Computed values

Formula, Case, Functional, Remark, Result
sapphire (alumina), "Fe interstitial defect, charge -1, spin 1/2, about C1 symmetry, nucleus: Al with 6 O at 1.73 to 2.02 Å, 4.49 Å from the atom with the most spin", r²SCAN on HSE06 geometries, this charge is never the stable one, ²⁷Al C_Q -11.6 MHz; integrated spin magnetization in the atom's Voronoi volume -0.003 electrons
AlN (aluminum nitride), "O–vacancy complex (O_{N}–Vac_{Al}), charge -1, spin 1/2, about C1 symmetry, nucleus: Al with 4 N at 1.87 to 1.89 Å, 1.88 Å from the atom with the most spin", PBEsol on HSE06 geometries, "the sign means little, as η is near 1", ²⁷Al C_Q 2.85 MHz